We ran r²SCAN+U with independent particles and HSE06's gap, at 589 nm on triclinic Cu11V6O26 (P-1, no. 2) (gap: HSE06, wavelength: 589, thickness: 500) and found that its refractive index n at 589 nm (below the direct band gap) is 2.28 and its refractive-index anisotropy Δn at 589 nm (when below the direct energy gap) is 0.148.